Calculated properties

r2SCAN+rVV10 shifted to the HSE06 gap run on C7H6ClFN2S (space group P-1) finished: n(589 nm) at 47° from the b axis = 1.64, n(589 nm) at 43° from the b axis = 1.91, RI at 589 nm (33° from the c axis) = 2.05
r²SCAN run on Sr5La6Nb4O24 (space group C2/c) finished: 5d-projected electron count per La site in the occupied bands = 1.1, occupied La 5d band center relative to the valence band maximum = -2.31 eV, 4f-projected electron count per La site in the occupied bands = 0.2, occupied La 4f band center relative to the valence band maximum = -1.38 eV, 4d-projected electron count per Nb site in the occupied bands = 2.5, occupied Nb 4d band center relative to the valence band maximum = -3.24 eV
r2SCAN+U run on Ba5Ho8Mn4O21 (space group I4/m) finished: average Bader volume per Ba atom = 23.3 Å³, average Bader volume per Ho atom = 12.8 Å³, average Bader volume per Mn atom = 10.1 Å³, average Bader volume per O atom = 13.6 Å³
HSE run on BaAu2Br8 (space group I422) finished: calculated Eg^dir = 1.77 eV, calculated band-gap energy (incl. SOC) = 1.60 eV, calculated smallest direct gap including spin–orbit coupling (SOC) = 1.77 eV
r²SCAN run on Mn2CoAl (space group F-43m) finished: average Bader volume per Mn atom = 13.2 Å³, average Bader volume per Co atom = 15.7 Å³, average Bader volume per Al atom = 7.6 Å³
r²SCAN run on LaAu5Ga2Sn (space group P4/mmm), 119Sn Mössbauer spectrum finished: chemical isomer shift of tin relative to SnO2 or CaSnO3 = 2.43 mm/s, tin quadrupole splitting Δ = 0.24 mm/s, zz component of the Sn electric-field-gradient tensor in its principal axis system = -2.87 ×10²¹ V/m², electric field gradient asymmetry η at the tin nucleus = 0.00
r2SCAN+U run on tetragonal BiCoO3 (space group P4mm) finished: distance between the nearest cobalt and oxygen atoms = 1.75 Å, distance between the nearest bismuth and oxygen atoms = 2.27 Å
r²SCAN run on Nb8Ga (space group Fmmm) finished: bulk elastic modulus = 173 GPa
r²SCAN run on Dy2GeTaN5 (space group Cmc21) finished: cell volume per atom = 12.0 A^3/atom
r²SCAN run on MoRhSi (space group Pnma) finished: cell volume per atom = 13.9 A^3/atom
r²SCAN run on Na2CuInF8 (space group P-1) finished: avg. Bader charge (Na) = 0.91 e, avg. Bader charge (Cu) = 1.61 e, avg. Bader charge (In) = 2.19 e, avg. Bader charge (F) = -0.70 e
r²SCAN run on Ca2MnRh3As4 (space group P-4m2) finished: zz component of the Ca electric-field-gradient tensor in its principal axis system = 0.52 ×10²¹ V/m², electric field gradient asymmetry η at the calcium nucleus = 0.32, magnitude of the Ca quadrupole coupling constant = 0.516 MHz, highest NQR transition frequency for Ca = 0.109 MHz, zz component of the Mn electric-field-gradient tensor in its principal axis system = 1.28 ×10²¹ V/m², electric field gradient asymmetry η at the manganese nucleus = 0.79